Computed values

Q: What does PBEsol give for SnSi5 (space group P3m1)?
A: The Voigt–Reuss–Hill shear modulus is 44.32 GPa, the Young's modulus E in the Hill approximation is 112.0 GPa, the C11 is 137.6 GPa, the C12 is 54.76 GPa, the C13 is 39.51 GPa and the C33 is 166.3 GPa.

Q: What does PBE give for Ruddlesden-Popper Sr₂SnO₄ (space group I4/mmm)?
A: The average volume per atom is 15.7 Å³ per atom.

Q: What does revTPSS give for PdPtSbP (space group P3m1)?
A: The mean density of states in a window of roughly ±0.2 eV centred on E_F is 0.472 states/eV per atom and the avg. Fermi velocity v_F is 6.071 10⁵ m/s.

Q: What does PET-MAD-S 1.6+D3(BJ) (machine-learned potential) give for Y₂Sc₃Al₂N₇ (space group R3m) (ε_biax = +1% in the (0001) plane)?
A: The strain energy per atom is 3.301 meV/atom and the average in-plane stress (tensile positive) is 4.591 GPa.